With LC-ωPBE, we obtain for a near-interface Si dangling bond with three O back-bonds at SiO$_{2}$/Si-strained Si$_{0.75}$Ge$_{0.25}$(110) (4.3 Å into the amorphous SiO2 from interface 2, total charge 0, reaction: Si• + H2S → Si-SH + H) (remark: one path at one site in one model; the bonds that change differ from those named; only one step of a longer route, starting from an intermediate; not checked against measurements) a reverse barrier of 0.67 eV.
Calculations on the etch step Cl(g) → Cl (on its neighbour Si), with none of the surface's bonds parted (the first reaction of Cl• near the Si-Si back bond of (*Si)2(*SiCl)SiCl; doped with As; As in place of a subsurface Si, two bonds from the site) on Si(100)-(2×1):Cl with one Cl on each dimer atom (1.18 nm² cell) with HSE06-D3(BJ)//r²SCAN+rVV10 (remark: this method missed its lab check on barriers; a lower path may exist; another bond may react more easily; semilocal DFT tends to lower or remove radicals' barriers; the etchant has already bound at the start; the product is barely a minimum; the saddle covers only part of the step; the saddle may be that of another motion) yield a reverse barrier of 0.02 eV.
Calculations on the etch step *TiF + HCl(g) → *TiF-Cl + H (on 1 O) (HCl splitting its H-Cl bond) on fluorinated anatase TiO$_{2}$(001) carrying 4.7 atop F per square nanometre (1.28 nm² cell) with rev-vdW-DF2//r²SCAN+rVV10 (remark: not checked against measurements; a higher saddle may lie on the way; the saddle covers only a later part of the step; the saddle covers only part of the step) yield a reverse barrier of 0.60 eV.
With r²SCAN+rVV10, we obtain for the reaction In-O-H* + ZnEt2 → In-O-ZnEt* + C2H6 (next cycle's ligand exchange; following O-H* + InMe3 → O-InMe2* + CH4 and then O-InMe2* + H2O → O-InMe(OH)* + CH4 and then O-InMe(OH)* + H2O → O-In(OH)2* + CH4; the grafted In is bonded to one O and one OH of the surface) on α-cristobalite SiO2(101) with 4.9 single silanols per nm² (1.63 nm² cell) (remark: this method missed its lab check on barriers; other bonds change too; the starting surface has a lower form) a reverse barrier (from the adsorbed products) of 1.62 eV.
With RPBE//r²SCAN+rVV10, we obtain for the reaction SiH4(g) + NH2* → NH(SiH3)* + H2(g) (exchange with a surface group; the molecule's Si atom gives one of its own H atoms to the leaving group, and takes the surface's) at a surface Ga atom on otherwise adsorbate-free GaN(10-10) surface (a neighbouring N bears H, 1.32 nm² cell) (remark: not checked against measurements; a higher saddle may lie on the way; other bonds change too; the reference surface relaxed to a lower form; the saddle covers only a later part of the step; the saddle covers only part of the step; the surface rearranged as it relaxed) a reverse barrier (from the adsorbed products) of 1.76 eV.
Calculations on the etch step (*Ge)GeF3 + HF(g) + H2O(g) → *GeH + GeF4(g) + H2O(g) (HF breaking the last Ge-Ge back bond, with H2O as the proton's relay; once the site has reacted with 2 HF) on H-covered Ge(111) with one adatom bound to each topmost Ge (1.25 nm² cell) with rev-vdW-DF2//r²SCAN+rVV10 (remark: r2SCAN+rVV10 missed its lab check on barriers; a barrierless path may exist; a lower path may exist; may include the relief of strain in an etched pit; other bonds change too) yield a reverse barrier (from the adsorbed products) of 0.65 eV.
Calculations on the etch step HCl(g) → Cl (on 1 Si) + H (on 1 N) (HCl splitting its H-Cl bond, starting over Si and N) on pristine β-Si$_{3}$N$_{4}$(10-10) (1.32 nm² cell) with HSE06-D3(BJ)//r²SCAN+rVV10 (remark: not checked against measurements; a barrierless path may exist) yield a reverse barrier of 3.69 eV.
Calculations on the etch step *Al + *OH + HF(g) + HF(g) → *Al-F + HF(g) + H2O(g) (HF turning OH into H2O, with a second HF as the proton's relay) on hydroxylated α-Al2O3(1-102), with 4.1 terminal OH and 4.1 bridging OH per nm² (1.22 nm² cell) with r²SCAN+rVV10 (remark: not checked against measurements; a higher saddle may lie on the way; a lower path may exist; the saddle covers only a later part of the step; the saddle covers only part of the step) yield a reverse barrier (from the adsorbed products) of 1.51 eV.
With HSE, we obtain for a near-interface Si dangling bond with three O neighbours in SiO$_{2}$/Si(001) (model 2) (2.6 Å into the amorphous SiO2 from interface 1, total charge 0, reaction: Si• + NH3 → Si-NH2 + H) (remark: one path at one site in one model; the bonds that change differ from those named; the released atom ends up bonded, not free; only one step of a longer route, starting from an intermediate; not checked against measurements) a reverse barrier of 0.91 eV.
With r²SCAN+rVV10, we obtain for a near-interface Si dangling bond with three Si back-bonds at HfO$_{2}$/Si(001) (0.7 Å into the Si from interface 2, the lower (001) face of Si against HfO2, total charge 0, reaction: Si-Cl + H2O → Si-OH + HCl) (remark: one path at one site in one model; an end point may not be fully relaxed; more than one step, with one saddle converged; the path dips below its end; not checked against measurements) a reverse barrier of 1.33 eV.
With HSE, we obtain for a Ge dangling bond bonded to two Si atoms and one Ge atom near the interface between SiO$_{2}$ and fully relaxed Si$_{0.5}$Ge$_{0.5}$(001) (0.5 Å into the Si0.5Ge0.5 from interface 2, total charge 0, reaction: Ge-H + H2O → Ge-OH + H2) (remark: one path at one site in one model; the products have a lower arrangement; not checked against measurements) a reverse barrier of 1.10 eV and a reaction energy (final less initial state) of 1.14 eV.